We ran DFT (LDA) on a (1 1 0)-oriented PbInTe<sub>2</sub> surface in P4/mmm (t<sub>film</sub> = 12.6 Å) (remark: doubtful: it includes the strain energy of another functional's geometry) and found that its surface energy is 0.3 J/m2.

We ran PBE+D3 on the (11-20) surface plane of akimotoite (magnesium metasilicate) (t<sub>film</sub> = 7.1 Å) (remark: doubtful: it includes the strain energy of another functional's geometry) and found that its surface energy is 1.9 J/m2.

We ran DFT-PBEsol on a (11-20)-oriented AlGaN<sub>2</sub> surface in R3m (t<sub>film</sub> = 4.7 Å) and found that its surface energy is 2.3 J/m2.

We ran DFT-PBEsol on the (110) surface of PdFe3 in Fm-3m (8.3 Å film) and found that its surface energy is 2.2 J/m2.

We ran DFT-PBE on a (0 1 0)-oriented GaInAsSb surface in Pmm2 (t<sub>film</sub> = 15.4 Å) and found that its surface energy is 0.4 J/m2.

We ran TPSS on a (1 1 0)-oriented B3 aluminum antimonide surface (t<sub>film</sub> = 4.4 Å) (remark: doubtful: it includes the strain energy of another functional's geometry) and found that its surface energy is 0.5 J/m2.

When rhombohedral K4P2Zn(11-20) surface in R-3m, rhombohedral (thickness t = 13.9 Å) is calculated with PET-OMat-S (machine-learned potential), the surface energy is 0.3 J/m2.

When a (1 1 0)-oriented Ba<sub>2</sub>Te<sub>3</sub> surface in I4<sub>1</sub>md (t<sub>film</sub> = 4.7 Å) is calculated with PET-OMAD-S (machine-learned potential), the surface energy is 0.3 J/m2.

When a (1 0 0)-oriented NiCaGeH surface in P4/nmm (t<sub>film</sub> = 7.9 Å) is calculated with MS2 (remark: doubtful: it includes the strain energy of another functional's geometry), the surface energy is 1.0 J/m2.

When the (100) surface of MoPt in Pmma (9.0 Å film) is calculated with PET-MAD-S 1.6 (machine-learned potential), the surface energy is 2.5 J/m2.

We ran WC on a (1 1 0)-oriented NiRuHf<sub>2</sub> surface in P4/mmm (t<sub>film</sub> = 6.7 Å) (remark: doubtful: it includes the strain energy of another functional's geometry) and found that its surface energy is 2.2 J/m2.

When the (100) surface of C54 TiGe2 in Fddd (5.0 Å film) is calculated with MS2 (remark: doubtful: it includes the strain energy of another functional's geometry), the surface energy is 1.7 J/m2.

When a (1 0 0)-oriented InNiPdSb surface in Pmn2<sub>1</sub> (t<sub>film</sub> = 3.6 Å) is calculated with DFT-PBEsol, the surface energy is 1.0 J/m2.

When a (10-10)-oriented ZnSiCl<sub>6</sub> surface in R-3 (t<sub>film</sub> = 5.3 Å) is calculated with PW91 (remark: doubtful: it includes the strain energy of another functional's geometry), the surface energy is -0.4 J/m2.

We ran DFT-r2SCAN on a (11-20)-oriented SnNiLaH<sub>2</sub> surface in P6<sub>3</sub>/mmc (t<sub>film</sub> = 6.7 Å) and found that its surface energy is 1.2 J/m2.

We ran MACE-MPA-0 (machine-learned potential) on a (0 1 0)-oriented Cd<sub>4</sub>PbS<sub>5</sub> surface in C2/m (t<sub>film</sub> = 3.9 Å) and found that its surface energy is 0.2 J/m2.

When a (10-10)-oriented SnPbS<sub>2</sub> surface in R-3m (t<sub>film</sub> = 4.8 Å) is calculated with DFT (LDA) (remark: doubtful: it includes the strain energy of another functional's geometry), the surface energy is 0.4 J/m2.

We ran PET-OMat-S (machine-learned potential) on the (0001) surface plane of Y<sub>2</sub>O<sub>3</sub> (yttrium oxide) in R-3c (t<sub>film</sub> = 14.9 Å) and found that its surface energy is 1.3 J/m2. In experiments on Y2O3 (cubic, Ia-3), the mean surface energy is 1.66 J/m² (surface enthalpy).

When a (1 0 0)-oriented TiHfN<sub>2</sub> surface in P4/nmm (t<sub>film</sub> = 6.3 Å) is calculated with DFT-PBE, the surface energy is 2.6 J/m2.

When a (11-20)-oriented AlBN<sub>2</sub> surface in P3m1 (t<sub>film</sub> = 10.0 Å) is calculated with DFT (LDA) (remark: doubtful: it includes the strain energy of another functional's geometry), the surface energy is 1.1 J/m2.

We ran SevenNet-0 (machine-learned potential) on a (0 0 1)-oriented orthorhombic iron ditelluride surface (t<sub>film</sub> = 5.8 Å) and found that its surface energy is 0.8 J/m2.

When the (010) surface of TiSi in Cmmm (4.1 Å film) is calculated with DFT-PBEsol, the surface energy is 1.3 J/m2.

We ran MACE-MPA-0 (machine-learned potential) on a (1 1 0)-oriented B2 ruthenium aluminide surface (t<sub>film</sub> = 8.5 Å) and found that its surface energy is 2.3 J/m2.

We ran WC on a (1 1 1)-oriented Zn<sub>3</sub>V surface in Pm-3m (t<sub>film</sub> = 8.7 Å) (remark: doubtful: it includes the strain energy of another functional's geometry) and found that its surface energy is 1.9 J/m2.

When the (10-10) surface of NiAs-type CrSb in P63/mmc (13.9 Å film) is calculated with DFT-PBE, the surface energy is 0.9 J/m2.

We ran SevenNet-0 (machine-learned potential) on a (1 0 0)-oriented MnLaAs surface in P4/nmm (t<sub>film</sub> = 4.0 Å) and found that its surface energy is 0.8 J/m2.

We ran PW91 on a (11-20)-oriented delafossite RhCuO<sub>2</sub> surface (t<sub>film</sub> = 7.7 Å) (remark: doubtful: it includes the strain energy of another functional's geometry) and found that its surface energy is 1.4 J/m2.

We ran PET-OMat-S (machine-learned potential) on a (1 1 0)-oriented Pb<sub>4</sub>InTe<sub>5</sub> surface in I4/mmm (t<sub>film</sub> = 12.8 Å) and found that its surface energy is 0.1 J/m2.

When a (1 1 0)-oriented CdAg<sub>2</sub>Li surface in Fm-3m (t<sub>film</sub> = 4.7 Å) is calculated with revPBE+D3(BJ) (remark: doubtful: it includes the strain energy of another functional's geometry), the surface energy is 1.3 J/m2.

When a (1 1 1)-oriented HgPt<sub>3</sub> surface in Pm-3m (t<sub>film</sub> = 9.3 Å) is calculated with r²SCAN+rVV10 (remark: doubtful: it includes the strain energy of another functional's geometry), the surface energy is 1.5 J/m2.

We ran DFT-PBEsol on a (1 0 0)-oriented SnGeO<sub>4</sub> surface in Cmmm (t<sub>film</sub> = 12.9 Å) and found that its surface energy is 1.2 J/m2.

We ran DFT-PBEsol on the (0 0 1) surface plane of MnS<sub>2</sub> (manganese disulfide) in Fd-3m (t<sub>film</sub> = 4.7 Å) and found that its surface energy is 0.5 J/m2.